Simulation summary

Ti<sub>3</sub>MoRh<sub>2</sub>(110) surface (P4/mmm), 4.4 Å thick
functional: PBEsol
theoretical band gap: 0.00 eV

TaTi2C3 (P-3m1), (10-10) surface, 10.7 Å film
functional: HSE06
theoretical band gap: 0.00 eV

L12 ScIr3 (Pm-3m)
functional: r2SCAN
theoretical band gap: 0.00 eV

YSeF (P63/mmc), (10-10) surface, 7.0 Å film
functional: r2SCAN
theoretical band gap: 2.91 eV

LaY<sub>2</sub>Ga<sub>3</sub>N<sub>6</sub> (C2)
functional: HSE06
theoretical band gap: 3.61 eV

Mo<sub>2</sub>VSe<sub>6</sub> (Cm), sheet, number of layers: 1
functional: rVV10
remark: doubtful: the gap is so narrow that the bands may be crossed or inverted
theoretical band gap: 0.09 eV

Mg<sub>5</sub>Pt<sub>2</sub>(001) surface (C2/c), 3.7 Å thick
functional: HSE06
theoretical band gap: 0.00 eV

Sc<sub>3</sub>HfCu<sub>2</sub> (P4mm)
functional: HSE06
theoretical band gap: 0.00 eV

Hf<sub>3</sub>ZrTi<sub>2</sub>S<sub>4</sub>Se<sub>8</sub> (P1)
functional: HSE06+D3(BJ)
remark: doubtful: the cell may not be fully relaxed
theoretical band gap: 0.84 eV

SrCu<sub>2</sub>In<sub>5</sub>(001) surface (C2/m), 8.1 Å thick
functional: HSE06
theoretical band gap: 0.00 eV

CuAl<sub>8</sub>(100) surface (I4/mmm), 8.4 Å thick
functional: HSE06
theoretical band gap: 0.00 eV

ordered Rb<sub>2</sub>S<sub>0.5</sub>Se<sub>0.5</sub>(101) surface (P4/mmm), 18.0 Å thick
functional: HISS
theoretical band gap: 2.85 eV